Within r2SCAN+rVV10, ZnMgO2 [I4_1/amd] is found to have a net magnetic moment μ of 0.0 μB per atom.